| formula | space group | case | functional | remark | distance between Li and its nearest neighbor N in the 0 charge state [angstrom] | lithium displacement from the lattice site in the 0 charge state [angstrom] | distance between Li and its nearest neighbor N in the -1 charge state [angstrom] | lithium displacement from the lattice site in the -1 charge state [angstrom] | distance between Li and its nearest neighbor N in the -2 charge state [angstrom] | lithium displacement from the lattice site in the -2 charge state [angstrom] |
|---|---|---|---|---|---|---|---|---|---|---|
| ordered Sc0.125Al0.875N | #8 | Li_Al, alloy with ordered site occupancy, 2a crystallographic site with 4 adjacent nitrogen atoms, 1.91 Å away on average | HSE06 hybrid DFT | this charge state isn't settled | 1.94 | 0.20 | 2.02 | 0.16 | 2.00 | 0.02 |